compound & system & method & remark & result \\
\hline
initially adsorbate-free W(110) slab with O added at an areal density of 10.6 nm⁻² & recoil ejection of O from the surface, 7.486 eV O recoil perpendicular to and away from the surface, outermost site, 3 O–W surface bonds, cell area 0.85 nm², 0 K, one run & r2SCAN molecular dynamics & - & ΔE_pot(t = 5.9 fs) 1.83 eV; ΔE_pot(t = 13.4 fs) 4.73 eV; ΔE_pot(t = 24.58 fs) 6.11 eV; ΔE_pot(t = 37.37 fs) 6.62 eV; ΔE_pot(t = 58.37 fs) 6.93 eV \\
interstitial O near the interfaces of the HfO₂/SiO₂ stack on Si(110) & 0.0 Å into the amorphous SiO₂ film, measured from interface 1 (top (110) surface of Si in contact with SiO₂), bonds to Si: 2 at charge +2, 2 at charge 0 & HSE06 & one site in one model & net spin moment, q = 0 0.00 μ_B; O–Si bond length, the shortest bond of the O atom, in charge state 0 1.615 Å; net atomic charge on the O atom from IAO population analysis, charge state 0 -0.90 e \\
bare monoclinic ZrO2(-111) & S atom (in F3S; bonded to 3 F, and to O of the surface) of reacted SF4 (split into F3S (on O and Zr) and F (on Zr)), coverage 0.75 per nm² & r2SCAN ΔSCF on r2SCAN+rVV10 geometries & its lab check passed, but had no case like this; other products may be lower; less sure, as electrons probably drifted into a level that the hole pulls down & S 2p3/2 binding energy (referenced to the vacuum level of the adsorbate-free surface, calibrated to one measured line) 174.45 eV \\
amorphous In-Ga-Zn oxide (In:Ga:Zn = 2:1:1) & O atom (neighbours Ga at 1.92 Å (which has 3 O), In at 2.15 Å (5 O), In at 2.23 Å (6 O), In at 2.39 Å (6 O); 3.2 Å from the defect) at an O vacancy (charge 0; the missing O was bonded to 1 In, 1 Ga and 1 Zn; nearest metals Ga at 1.5 Å, In at 1.9 Å, Zn at 2.5 Å, Ga at 3.4 Å and Zn at 3.5 Å), 1 eV broadening, energy scale calibrated to ZnO's measured peak & r2SCAN with a full core hole & such values missed their lab check; a learned potential made the glass & O K-edge onset energy (σ = 0.25 Mb) 531.49 eV; O K-edge absorption centroid position in the 528–548 eV window 538.43 eV; location of the 1st of 3 maxima in the O K-edge absorption cross-section 533.7 eV; O K-edge XAS peak position (peak 2 of 3) 537.9 eV; O K-edge XANES peak position (peak 3 of 3) 545.9 eV \\
rutile TiO₂/ZrO₂ (101) superlattice & alternating 3 and 1 cation planes, relaxed to zero stress, space group P21/c, ideal rutile axes, single-domain response at constant strain and 0 K & PBEsol & the same calculation in r2SCAN+rVV10 missed its lab check; the rutile cell can't hold a distortion that may lower it; a very soft mode makes the permittivity uncertain normal to the layers; undoped rutile TiO2 comes out much too soft & smallest principal component of the static permittivity tensor 139; second-largest principal static dielectric constant 570; highest principal value of the static permittivity tensor 1430 \\
a 2-atom Re cluster on θ-TaN(0001), with a full layer of NH in the places of the next N & unreacted with the surface & RPBE & the same calculation in r2SCAN+rVV10 missed its lab check; rests on an intact structure that is metastable against reacting with the surface; an idealized termination; the flat form isn't level & energy of the non-flat (heaped or upright) geometry referenced to the flat-lying geometry -1.50 eV \\
wurtzite-type ZnO with cadmium substituted on 8.33% of the cation sites & (0001) film, -3% biaxial strain, one Zn₄₄Cd₄O₄₈ SQS & r²SCAN & not checked against measurements & piezoelectric coupling coefficient kt^2 4.0 % \\
aqueous-phase Si–O bond scission in the SiO₂ model cluster Si(OSiH₃)₂F-OSiH₃ by H2O with the assistance of F⁻ & with 3 extra explicit water molecules and 1 M etchant, via an associative route & ωB97M-V/SMD//B3LYP-D4 & this method missed its lab check; in ωB97M-V/SMD it lies below a neighboring minimum, so is no barrier from that side & free energy of the third transition state (2 hydrogen transfers) relative to the isolated reactants at 25 °C 48.8 kJ/mol \\